Simulation summary

formula  symmetry  case  method  remark  result
In3GaSe4  R3m  neutral Se vacancy (site 3 of 4), 32-atom cell, from the pure elements  rVV10  -  defect formation enthalpy ΔHf 2.5 eV
LaCu2Si2  Fmmm, orthorhombic  -  DFT-PBEsol  -  DOS near EF (about ±0.4 eV) 0.274 states/eV per atom; Voigt–Reuss–Hill shear modulus 73.52 GPa; E_Hill 183.0 GPa; Poisson's ratio (Voigt–Reuss–Hill average) 0.245; longitudinal wave velocity of the polycrystalline aggregate 5.804 km/s; aggregate shear-wave velocity VS 3.374 km/s
La6GaSn2  P-62m, hexagonal  -  PET-OMAD-S (machine-learned potential)  -  lowest optical phonon frequency at Γ (imaginary shown as negative) 21.66 cm⁻¹
Hf3Ti2S10  C2/m, monoclinic  atomically thin sheet, 2 monolayers  HISS  -  calculated smallest valence-to-conduction band gap at the same k-point 1.740 eV
TiMoSe4  -  As at the Se position (next to 1 Mo and 2 Ti) in a sheet, 4.17% As doping  v2-sregTM  -  work function Φ 5.7 eV
LaYIrGa  -  (010) film, about 10 Å thick (on the ordered crystal's own axes)  HISS+SOC  -  calculated energy gap 0.0 eV
Mg2AgInSe4  I-42m  Ga substituting for In, 1 in 5  DFT-HSE06  -  calculated largest eigenvalue gap in the neighborhood of the Fermi level 2.289 eV; calculated highest occupied to lowest unoccupied eigenvalue gap 2.289 eV
SrCa5Zn4  P4/mmm, tetragonal  -  PET-OMat-S (machine-learned potential)  -  incompressibility 24 GPa
ZrPbO4(1 1 0) slab  I41md, tetragonal  7.4 Å slab  DFT-HSE06  -  calculated smallest valence-to-conduction band gap at the same k-point 2.671 eV
Mg4Pt5Al  P4/mmm, tetragonal  neutral Pt-on-Mg antisite defect (site 1 of 2), periodic cell with 40 atoms  DFT-HSE06  -  DOS near EF (about ±0.4 eV) 0.237 states/eV per atom
CsPd2F5  C2/c, monoclinic  neutral F vacancy (site 2 of 2), periodic cell with 32 atoms  DFT-HSE06  -  DOS near EF (about ±0.4 eV) 0.188 states/eV per atom
Ge3Si2  Imm2, orthorhombic  neutral Ge self-interstitial, 30-site supercell, μ_Ge at the Ge-rich limit  vdW-DF2  doubtful: it includes the strain energy of another functional's geometry  defect formation enthalpy ΔHf 5.4 eV